DFT-r2SCAN run on trigonal Co5Al6 [P-3m1] finished: shear modulus μ = 108 GPa, Young's modulus of elasticity = 262 GPa
r2SCAN+U run on orthorhombic Cs2VF5 [Pnma] finished: shear modulus μ = 17 GPa, Young's modulus of elasticity = 43 GPa
r2SCAN+rVV10 run on beta-CsBiS2 finished: shear modulus μ = 10 GPa, Young's modulus of elasticity = 27 GPa
r2SCAN+rVV10 run on wülfingite (Zn(OH)2) finished: shear modulus μ = 16 GPa, Young's modulus of elasticity = 45 GPa